Simulation summary

Within ωB97M-V//ωB97X-D3(BJ), the gas-phase dissociation AlMe2Et⁺ → AlMeEt⁺ + CH3 (remark: not checked against measurements) is found to have a dissociation energy at 0 K of 1.23 eV.
Within ωB97M-V//ωB97X-D3(BJ), the gas-phase dissociation BCl3(SMe2)⁻ (in loosely held pieces) → BCl2(SMe2)⁻ (as loosely held pieces) + Cl (remark: not checked against measurements) is found to have a dissociation energy at 0 K of 4.52 eV.
the gas-phase dissociation WO(OMe)2⁻ → W(OMe)2 + O⁻ was studied in ωB97M-V//ωB97X-D3(BJ) (remark: not checked against measurements; a ground state's spin is unsure), where its dissociation energy at 0 K equals 6.24 eV.
the gas-phase dissociation SiPh(OMe)2⁻ → Si(OMe)2 + Ph⁻ was studied in ωB97M-V//ωB97X-D3(BJ) (remark: not checked against measurements), where its dissociation energy at 0 K equals 2.44 eV.
Within ωB97M-V//ωB97X-D3(BJ), the gas-phase dissociation ZrCp2Me2⁺ → ZrCpMe2 + Cp⁺ (remark: not checked against measurements) is found to have a dissociation energy at 0 K of 4.97 eV.
the gas-phase dissociation Zr(CH2tBu)Cl3⁻ → Zr(CH2tBu)Cl2 + Cl⁻ was studied in ωB97M-V//ωB97X-D3(BJ) (remark: not checked against measurements), where its dissociation energy at 0 K equals 2.82 eV.
the gas-phase dissociation MoO2I2⁻ → MoO2I + I⁻ was studied in ωB97M-V//ωB97X-D3(BJ) (remark: not checked against measurements), where its dissociation energy at 0 K equals 2.82 eV.
the gas-phase dissociation TeMeCl⁺ → TeMe⁺ + Cl was studied in ωB97M-V//ωB97X-D3(BJ) (remark: not checked against measurements), where its dissociation energy at 0 K equals 2.65 eV.
Within ωB97M-V//ωB97X-D3(BJ), Cl-atom loss from the weakly bound gas-phase complex CHF2Cl⁻ to give CHF2⁻ (remark: not checked against measurements) is found to have a dissociation energy at 0 K of 3.40 eV.
Within ωB97M-V//ωB97X-D3(BJ), the dissociation of CHBrI2⁻ into CHI2 and Br⁻ in the gas phase (remark: not checked against measurements) is found to have a dissociation energy at 0 K of 0.63 eV.
the gas-phase dissociation TaF(OH)⁻ → Ta(OH) + F⁻ was studied in ωB97M-V//ωB97X-D3(BJ) (remark: not checked against measurements; a ground state's spin is unsure), where its dissociation energy at 0 K equals 4.34 eV.
BiF5⁺ → F⁺ + BiF4 in the gas phase was studied in ωB97M-V//ωB97X-D3(BJ) (remark: not checked against measurements), where its dissociation energy at 0 K equals 6.39 eV.
Within ωB97M-V//ωB97X-D3(BJ), the gas-phase dissociation SiCl2(OtBu)⁻ → SiCl(OtBu) + Cl⁻ (remark: not checked against measurements) is found to have a dissociation energy at 0 K of 1.59 eV.
Within ωB97M-V//ωB97X-D3(BJ), TaBr⁺ → Ta⁺ + Br in the gas phase (remark: not checked against measurements; includes a large, rough spin-orbit shift; an atom's spin-orbit lowering may be too small) is found to have a dissociation energy at 0 K of 3.68 eV.
the gas-phase dissociation MoCl(PMe3)2⁺ → Mo(PMe3)2⁺ + Cl was studied in ωB97M-V//ωB97X-D3(BJ) (remark: not checked against measurements), where its dissociation energy at 0 K equals 3.77 eV.
the gas-phase dissociation MoCp(CO)(NO)⁻ → Mo(CO)(NO)⁻ + Cp was studied in ωB97M-V//ωB97X-D3(BJ) (remark: not checked against measurements; spin-contaminated), where its dissociation energy at 0 K equals 4.93 eV.
Within ωB97M-V//ωB97X-D3(BJ), the gas-phase dissociation SiMe(vinyl)⁺ → SiMe + C2H3⁺ (remark: not checked against measurements) is found to have a dissociation energy at 0 K of 4.43 eV.
Within ωB97M-V//ωB97X-D3(BJ), the splitting of a free, rearranged CH2BrI⁺ ion into neutral CH2I and a singly charged bromine cation (remark: not checked against measurements) is found to have a dissociation energy at 0 K of 4.93 eV.
Within ωB97M-V//ωB97X-D3(BJ), GeH3(NH2)⁺ → H⁺ + GeH2(NH2) in the gas phase (remark: not checked against measurements) is found to have a dissociation energy at 0 K of 7.80 eV.
Within ωB97M-V//ωB97X-D3(BJ), the gas-phase dissociation TiCl3(SMe)⁻ → TiCl3 + SMe⁻ (remark: not checked against measurements; unsure, as CCSD(T) disagrees) is found to have a dissociation energy at 0 K of 3.49 eV.
the dissociation of SeO2Br⁻ into SeO2 and Br⁻ in the gas phase was studied in ωB97M-V//ωB97X-D3(BJ) (remark: not checked against measurements), where its dissociation energy at 0 K equals 1.35 eV.
the gas-phase dissociation TaCl5(SMe2)⁺ (in loosely held pieces) → TaCl4(SMe2) + Cl⁺ was studied in ωB97M-V//ωB97X-D3(BJ) (remark: not checked against measurements; DFT may falsely share the charge between the ion's pieces), where its dissociation energy at 0 K equals 7.54 eV.
the gas-phase dissociation Nb(NtBu)(OH)2⁺ → Nb(OH)2 + NtBu⁺ (rearranged) was studied in ωB97M-V//ωB97X-D3(BJ) (remark: not checked against measurements), where its dissociation energy at 0 K equals 4.30 eV.
the gas-phase dissociation ZnCpCl⁻ (rearranged) → ZnCp⁻ + Cl was studied in ωB97M-V//ωB97X-D3(BJ) (remark: not checked against measurements), where its dissociation energy at 0 K equals 3.19 eV.